Computed values

compound & case & functional & remark & out-of-plane IR intensity per cell [km/mol] \\
\hline
hydroxylated (101) face of α-cristobalite SiO$_2$ with 4.9 OH nm⁻² present as single silanols & band of the O-H stretch of weakly hydrogen-bonded OH bonded to Si (one mode per cell) at the reacting site after the step O-H* + Hf(MeCp)2Me(OMe) → O-Hf(MeCp)Me(OMe)* + MeCpH, 1.6 nm² cell & r²SCAN+rVV10 & not checked against measurements; the product may have lower forms & 0.4 \\